DFT results

Calculations on MnPt2Au intermetallic [P4/mmm] with DFT (r2SCAN) yield a maximum ρλ over the transport axes of 15.1 ×10⁻¹⁶ Ω m² and a transport spin polarization of 58 %.

Calculations on CuSbSe [P213] with DFT (r2SCAN) yield an imaginary part of the interband dielectric function at 0.5 eV of 78, an imaginary part of the interband dielectric function at 0.75 eV of 42, an imaginary part of the interband dielectric function at 1 eV of 40, an imaginary part of the interband dielectric function at 1.25 eV of 34, an imaginary part of the interband dielectric function at 1.5 eV of 28 and an imaginary part of the interband dielectric function at 2 eV of 17.

With DFT (r2SCAN), we obtain for CuAg2Au intermetallic [P4/nmm] an unscreened Drude ħω_p of 7.95 eV, a smallest principal Drude plasma energy ħω_p of 7.48 eV, a quasi-static Q_LSPR (−ε_1/ε_2) at 633 nm of 4.6, a solar absorptance of an opaque sample of 17 %, a VLT (10 nm film) of 53 % and a width of the hyperbolic frequency range of 0.00 eV.

With DFT (r2SCAN), we obtain for ScPd3Au4 intermetallic [Immm] a spectral position of the reflectivity minimum of 720 nm and a reflectance R(λ_dip) of 53 %.

With r²SCAN shifted to the HSE06 gap, we obtain for the barium titanium nickel arsenide BaTiNiAs2 [I-4m2] a long-wavelength refractive index of 4.74, an ε_∞ of 22.5, a RI at 589 nm of 3.60, a birefringence in the long-wavelength limit of 0.317, a birefringence value (Δn) at λ = 589 nm of 0.095 and an optical absorption edge at 1 μm⁻¹ (direct transitions only) of 0.42 eV.

As measured, PuAl3 (P63/mmc) has a density of 6.894 g/cm³ (hexagonal, form stable below 1188 K, X-ray density). Calculations on hexagonal PuAl3 [P63/mmc] with DFT (r2SCAN) yield a theoretical density of 7.01 g cm⁻³.

Calculations on Rh6ZnIn5 intermetallic [Cmmm] with DFT (r2SCAN) yield an unscreened Drude ħω_p of 4.64 eV, a smallest principal Drude plasma energy ħω_p of 4.57 eV, a lowest bulk plasmon energy of 12.64 eV, a quasi-static Q_LSPR (−ε_1/ε_2) at 633 nm of 0.00, a solar absorptance of an opaque sample of 46 % and a VLT (10 nm film) of 28 %.

With DFT (r2SCAN), we obtain for the barium americium tantalum oxide Ba3AmTa2O9 [P-3m1] a magnetic moment per atom of 0.47 Bohr magnetons per atom.

Calculations on the chromium vanadium iodide CrVI4 [P-1] with r²SCAN+U+rVV10 yield a V NQCC (absolute value) of 1.30 MHz and a highest ν_NQR(V) of 0.265 MHz.

Calculations on the rubidium lithium plutonium bromide RbLiPuBr5 [C2/c] with r²SCAN+U yield a Li NQCC (absolute value) of 0.023 MHz and a highest ν_NQR(Li) of 0.013 MHz.

With DFT (r2SCAN), we obtain for Nb2NiRh2 [C2/m] a maximum ρλ over the transport axes of 11.6 ×10⁻¹⁶ Ω m².

With r²SCAN+rVV10, we obtain for NH4La(C2O4)(SO4)·H2O [P21/c] an occupation n_2p per O atom of 4.8 and an occupied O 2p band centre relative to the VBM of -2.86 eV.